compound & space group & case & method & remark & result \\
\hline
cubic CaRhP & P2_13 & - & DFT (PBEsol) & - & bulk modulus K 101 GPa \\
Hf2RuRh & P4/mmm & - & MACE-MPA-0 (machine-learned potential) & - & elastic stiffness coefficient c44 54.74 GPa; Poisson's ratio (Hill) 0.354; longitudinal acoustic velocity (polycrystalline average) 4.240 km/s; vt (polycrystal) 2.015 km/s; Debye temperature from elastic constants 261.1 K \\
monoclinic RbAgHgSe2 & C2/m & - & SevenNet-0 (machine-learned potential) & doubtful: it relaxed to a cell whose proportions differ from the given one's by over 8% & V/N 33 Å³ per atom \\
rhombohedral K4CdBi2 & R-3m & (11-20) facet, d_slab = 6.1 Å & DFT (PBEsol) & - & ionization potential 2.7 eV \\
tetragonal AgCd2GaO4 & I-42m & - & SevenNet-l3i5 (machine-learned potential) & - & lowest zone-centre optic mode frequency (negative when imaginary) 45.82 cm-1 \\
pseudo-hollandite TlCr5Se8 & - & point defect V_Se× (site 4 of 4), 28-atom host supercell & r2SCAN meta-GGA & - & total magnetic moment per cell 32 μB; largest local magnetic moment (spin contribution) 3.520 μB \\
triclinic BaPdI4O12 & P1 & - & HSE06 hybrid DFT & - & unit-cell edge length a 5.965 angstrom; b 7.443 angstrom; c lattice constant 8.156 angstrom \\
monoclinic MgLu2TiO6 & P2_1/c & point defect V_Ti×, 40-atom cell, μi = μi(pure element) & HSE06 hybrid DFT & doubtful: it includes the strain energy of another functional's geometry & energy of formation 16.7 eV \\